Calculated properties

We ran DFT-LDA on Si on the P site in In$_{3}$P$_{2}$O$_{8}$ [#220] (on 1 of 8 sublattice sites) (remark: doubtful: it includes the strain energy of another functional's geometry) and found that its ΔE$_{sub}$ is 0.44 eV. When Zn on the In site (site 2 of 3) in In$_{3}$Al$_{2}$N$_{3}$P$_{2}$ [#8] (on 1 of 9 sublattice sites) is calculated with SG4 (remark: doubtful: it includes the strain energy of another functional's geometry), the ΔE$_{sub}$ is 0.02 eV. We ran HSE06 hybrid DFT on Pb on the In site in Y$_{6}$PtIn$_{2}$ [#189] (on 1 of 6 sublattice sites) and found that its ΔE$_{sub}$ is -0.35 eV. We ran r²SCAN+rVV10 on Mn on the Cu site in LuCuAs$_{2}$ [#129] (on 1 of 8 sublattice sites) (remark: doubtful: it includes the strain energy of another functional's geometry) and found that its ΔE$_{sub}$ is -0.49 eV. We ran r2SCAN meta-GGA on Be on the Cu site (site 2 of 3) in Cu$_{2}$C$_{3}$S$_{3}$ [#2] (on 1 of 8 sublattice sites) and found that its ΔE$_{sub}$ is -0.49 eV. We ran r2SCAN meta-GGA on As on the Si site (site 3 of 5) in ordered TiNbSi$_{1.25}$Ge$_{0.75}$ [#6] (on 1 of 10 sublattice sites) and found that its ΔE$_{sub}$ is 0.06 eV. We ran MACE-MPA-0 (machine-learned potential) on Lu on the Pd site in pyrite-type PdSe$_{2}$ (on 1 of 8 sublattice sites) and found that its ΔE$_{sub}$ is -2.50 eV. We ran r2SCAN meta-GGA on Nb on the vanadium site in TaVPt$_{6}$ [#123] (on 1 of 4 sublattice sites) (remark: doubtful) and found that its ΔE$_{sub}$ is 0.00 eV. We ran r²SCAN+rVV10 on Rh substituting for Ti in ilmenite NiTiO3 [R-3] (1 in 8) (remark: not the ground state) and found that its ΔE$_{sub}$ is 7.70 eV. We ran r²SCAN+D3(BJ)-ATM on Ge on the Sb site (site 5 of 6) in ordered In$_{0.5}$Ga$_{0.5}$Sb [#6] (on 1 of 12 sublattice sites) and found that its ΔE$_{sub}$ is 0.66 eV. When S on the N site (site 4 of 4) in YSc$_{6}$N$_{7}$ [#71] (on 1 of 14 sublattice sites) is calculated with r²SCAN+D3(BJ), the ΔE$_{sub}$ is 0.64 eV. When Sb on the Si site in IrNiSi [#216] (on 1 of 8 sublattice sites) is calculated with HSE06 hybrid DFT, the ΔE$_{sub}$ is 2.16 eV. We ran DFT (PBEsol) on Cu on the Ag site (10-fold site) in Ba$_{5}$Ag$_{3}$ [#69] (on 1 of 12 sublattice sites) and found that its ΔE$_{sub}$ is 0.82 eV. When Si on the Al site (site 2 of 7) in Al$_{7}$P$_{3}$As$_{4}$ [#160] (on 1 of 21 sublattice sites) is calculated with DFT (PBEsol), the ΔE$_{sub}$ is 1.75 eV. We ran PET-OMAD-S (machine-learned potential) on Cd on the Bi site in Ca$_{4}$Bi$_{2}$Sb [#122] (on 1 of 8 sublattice sites) and found that its ΔE$_{sub}$ is 0.96 eV. We ran DFT-LDA on Ir on the Ta site in D022 TaPd$_{3}$ (on 1 of 9 sublattice sites) (remark: doubtful: it includes the strain energy of another functional's geometry) and found that its ΔE$_{sub}$ is 2.33 eV. We ran BLYP on Bi on the Te site in ordered Mg$_{0.25}$Cd$_{0.75}$Te [#215] (on 1 of 16 sublattice sites) (remark: doubtful: it includes the strain energy of another functional's geometry) and found that its ΔE$_{sub}$ is 1.98 eV. When Ge on the Pb site (6-fold site) in shandite-type Pd$_{3}$Pb$_{2}$Se$_{2}$ (on 1 of 8 sublattice sites) is calculated with r2SCAN meta-GGA, the ΔE$_{sub}$ is 1.00 eV. We ran PET-OMat-S (machine-learned potential) on In on the Hf site (site 2 of 2) in Ba$_{4}$Hf$_{3}$S$_{10}$ [#139] (on 1 of 6 sublattice sites) and found that its ΔE$_{sub}$ is 4.23 eV. We ran r2SCAN meta-GGA on N substituting for C (site 4 of 4) in Ta2TiC3 [P-3m1] (1 in 24) and found that its ΔE$_{sub}$ is -0.89 eV. When As substituting for Si in SiN2 [Pa-3] (1 in 8) is calculated with DFT-LDA (remark: doubtful: it includes the strain energy of another functional's geometry), the ΔE$_{sub}$ is 5.79 eV. We ran PBEsol+D3(BJ) on Zn on the Cd site (site 4 of 4) in ordered Cd$_{0.8}$Hg$_{0.2}$Se$_{0.2}$Te$_{0.8}$ [#1] (on 1 of 12 sublattice sites) (remark: doubtful: it includes the strain energy of another functional's geometry) and found that its ΔE$_{sub}$ is -0.09 eV. When In on the Zn site (site 4 of 7) in ordered Cd$_{0.125}$Zn$_{0.875}$S [#6] (on 1 of 14 sublattice sites) is calculated with SevenNet-0 (machine-learned potential), the ΔE$_{sub}$ is 0.79 eV. When Ni on the Ir site (next to 3 Al and 6 Th) in ThIrAl [#157] (on 1 of 9 sublattice sites) is calculated with r2SCAN meta-GGA, the ΔE$_{sub}$ is 1.28 eV.